α-Al₂O₃ [R3̄c], S substituting for O, charge +1, spin 1/2, about C2 symmetry, nucleus: O with 4 Al at 1.84 to 2.06 Å, 2.74 Å from the atom with the most spin, mean of 2 alike by HSE06 (remark: this charge is never the stable one) => ¹⁷O A_iso -3.24 MHz, ¹⁷O anisotropic hfi parameter (A∥ − a)/2 -2.33 MHz, ¹⁷O NQCC 2.50 MHz, EFG asymmetry parameter η 0.50, integrated spin magnetization in the atom's Voronoi volume 0.011 electrons, PAW-sphere p spin population of the atom 0.009 electrons